First-principles data

half-Heusler SnCuMg | SCAN | formation energy: -0.26 eV per atom
Pb2HfSnO6 (Fm-3m) | GGA-PBEsol | formation energy: -2.00 eV per atom
Nb3Mg (Pm-3n, No. 223) | PET-OMAD-S (machine-learned potential) | formation energy: 0.24 eV per atom
V2CuMg2O8 (P21/c, No. 14) | PBE+U | formation energy: -2.40 eV per atom
Mg6S5Se (P3m1) | GGA-PBEsol | formation energy: -1.38 eV per atom
Pt3CoGeSi3 (Pm, No. 6) | PW91 (remark: doubtful: it includes the strain energy of another functional's geometry) | formation energy: -0.56 eV per atom
ZnCdMg4O6 (P-3m1, No. 164) | GGA-PBEsol | formation energy: -2.27 eV per atom
TiHfBa2O6 (Fm-3m, No. 225) | GGA-PBE | formation energy: -3.26 eV per atom
Hf2ScKO6 (Amm2, No. 38) | SevenNet-l3i5 (machine-learned potential) | formation energy: -3.13 eV per atom
Bi2NbAlCl2 (P2/m, No. 10) | rev-vdW-DF2 | formation energy: -0.39 eV per atom
InLi5N2Te (P4/mmm, No. 123) | DFT-LDA | formation energy: -0.54 eV per atom
Zn3HgS3Se (P3m1, No. 156) | PET-OMat-S+D3(BJ) (machine-learned potential) | formation energy: -0.62 eV per atom
NaVS2 (R3m) | GGA-PBE | formation energy: -1.02 eV per atom
Nb4CN3 (Cmmm) | GGA-PBEsol (remark: doubtful: it includes the strain energy of another functional's geometry) | formation energy: -1.07 eV per atom
InAlSc4N6 (C2/m, No. 12) | GGA-PBE (remark: doubtful: it includes the strain energy of another functional's geometry) | formation energy: -1.33 eV per atom
VTiSSe3 (P3m1) | DFT-LDA (remark: doubtful: it includes the strain energy of another functional's geometry) | formation energy: -1.07 eV per atom
TaSbO5 (P1, No. 1), P1 site ordering, fraction of unlike pairs = 33% | GGA-PBE (remark: doubtful: it includes the strain energy of another functional's geometry) | formation energy: -2.04 eV per atom
ScGaCu2O4 (P-3m1, No. 164) | GGA-PBEsol | formation energy: -1.90 eV per atom
PbLaLiP2 (Pmmm, No. 47) | SCAN (remark: doubtful: it includes the strain energy of another functional's geometry) | formation energy: -0.80 eV per atom
Cs2FCl (R-3m) | SevenNet-0 (machine-learned potential) | formation energy: -2.30 eV per atom
AuMnS2 (R-3m) | PW91 (remark: doubtful: it includes the strain energy of another functional's geometry) | formation energy: -0.42 eV per atom
PbHfSr2O6 (P4/mmm, No. 123) | MACE-MPA-0+D3(BJ) (machine-learned potential) | formation energy: -2.73 eV per atom
Ti2CaSr2O7 (I4mm, No. 107) | r²SCAN (remark: doubtful: it includes the strain energy of another functional's geometry) | formation energy: -3.43 eV per atom
Mn2CO (R-3m, No. 166) | GGA-PBE (remark: doubtful: it includes the strain energy of another functional's geometry) | formation energy: -0.63 eV per atom